Simulation summary

K3NO4 (Pnma), (210) surface
functional: DFT (r2SCAN)
surface energy per unit area: 0.38 J m⁻²

tetragonal Hg2SnSe4 (I-4, No. 82)
functional: HSE06 with spin-orbit coupling where it matters, at 300 K
density of states effective mass for electrons m_de with the HSE06 hybrid functional: 0.10 m₀

Y2O2Se (I4/mmm)
functional: r2SCAN+rVV10
shear modulus G: 33 GPa
tensile modulus: 89 GPa

cubic Cu7Ag (Fm-3m, No. 225)
functional: DFT (r2SCAN)
λ⟨ω²⟩: 50 meV²
logarithmic moment ω_log of the Eliashberg spectral function at the r2SCAN level, after any spin-orbit correction: 16.7 meV

hexagonal AcSi3 (P6_3/mmc, No. 194)
functional: DFT (r2SCAN)
formation energy: -0.33 eV atom⁻¹

spinel Ag2MoO4
functional: AMSET (on r2SCAN's bands)
electron mobility (μ_e) in the PD: 7.3 cm²/Vs
μ_h (photodiode): 2.2 cm²/Vs

orthorhombic Au2(SeO3)2(SeO4) (Cmc2_1, No. 36)
functional: r2SCAN+rVV10
energy separation to the next conduction band at the CBM: 0.40 eV
minimum splitting between the top two valence bands near the VBM: 0.00 eV
minimum eigenvalue of the hole effective-mass tensor: 1.79 m₀
hole effective mass in the heaviest direction: 33.67 m₀
energy separation between the VBM and the opposite-spin valence band edge: 0.00 eV
energy separation to the next band at the valence band maximum: 0.07 eV

trigonal NaSrLaBr6 (P3, No. 143)
functional: AMSET (on r2SCAN's bands)
electron mobility (μ_e) in the PD: 0.0 cm²/Vs
μ_h (photodiode): 1.4 cm²/Vs

Mg2HgZnS4 (I-42m)
functional: Boltzmann equation in r2SCAN+rVV10
proportion of κ_L due to wave-like phonon tunnelling at 300 K (Boltzmann equation, r2SCAN): 4.00 %
κ_L,max/κ_L,min at 300 K (r2SCAN, BTE): 1.49
smallest principal value of the lattice thermal conductivity tensor at 300 K from the Boltzmann transport equation with r²SCAN: 2.81 W/(m·K)
r2SCAN BTE mode-averaged phonon linewidth normalized by frequency at 300 K: 2.00 %
direction-averaged lattice thermal conductivity κ_L at 300 K from dispersion-corrected r2SCAN: 3.74 W/(m·K)

CuAu-ordered InGaSb2 (P-4m2)
functional: HSE06, on the structure from HSEsol
optical dielectric constant ε_∞ calculated with HSE06: 13.71
measured: Ga0.5In0.5Sb (alloy, F-43m): electronic permittivity = 14.9 (polycrystal, 300 K, infrared reflectivity)

orthorhombic GeS2 (Ibam, No. 72)
functional: r2SCAN+rVV10
lattice contribution to the thermal conductivity along a at 300 K (Boltzmann transport, r2SCAN functional): 0.85 W/(m·K)
component of the lattice thermal conductivity tensor along b at 300 K (DFT-r2SCAN, BTE): 1.06 W/(m·K)
c-axis lattice thermal conductivity at 300 K from the Boltzmann transport equation with r2SCAN: 18.79 W/(m·K)
phonon mean-free-path at a normalised accumulated thermal conductivity of 0.5 at 300 K (Peierls–Boltzmann equation, r²SCAN): 23.6 nm
average LTC at 300 K excluding isotope scattering, from r2SCAN Boltzmann transport calculations: 7.20 W/(m·K)
relative weight of four-phonon processes in the scattering of heat-conducting phonons at 300 K (r2SCAN Boltzmann transport): 21.6 %

rocksalt YBi
functional: Eliashberg theory (on r2SCAN's linear response, with PBEsol's spin-orbit correction)
Sommerfeld coefficient γ (r2SCAN, SOC-corrected where applicable): 0.72 mJ/(mol K²)
superconducting transition temperature from anisotropic Eliashberg theory in r2SCAN, including any correction for spin-orbit coupling: 0.0 K
electron-phonon coupling constant λ: 0.11
T_c from the isotropic Eliashberg equations using r2SCAN with any SOC correction applied: 0.0 K
product λ⟨ω²⟩ of EPC constant and mean square phonon frequency in r2SCAN, with any SOC correction: 23 meV²
Allen–Dynes logarithmic average frequency: 12.1 meV